Computed values

Task: estimate the r2SCAN result for the (10-10) surface of hexagonal ReB2 (P63/mmc).
Answer: surface energy per unit area 3.4 J/m²

Q: What does r2SCAN give for the YCu₂Zn (0001) surface (P6₃/mmc, no. 194)?
A: The surface energy per unit area is 1.2 J/m².

Q: What does r²SCAN+U+rVV10 give for Ba₂SrNi₃O₉ (R3̄c, no. 167)?
A: The formation energy per atom is -1.8 eV atom⁻¹.

Task: estimate the r2SCAN result for Ga (Fm3̄m, no. 225).
Answer: density ρ 6.47 g/cm3, energy of cohesion 2.70 eV atom⁻¹ and total DOS at the Fermi energy 0.40 per eV per atom
In experiments on Ga (Cmce), the cohesive energy is 2.78 eV per atom. In experiments on Ga (alpha (A11), Cmce), the density is 5.91 g/cm³.